Computed values

Within r2SCAN+rVV10, W2Se3S (Cm) (remark: doubtful: it includes the strain energy of another functional's geometry) is found to have a mixing energy relative to WS2 and WSe2 in the R3m structure of 3.124 meV/atom. Within r2SCAN+rVV10, WSeS (tungsten sulfoselenide) (Cm) (remark: doubtful: it includes the strain energy of another functional's geometry) is found to have a mixing energy relative to WS2 and WSe2 in the R3m structure of -0.734 meV/atom.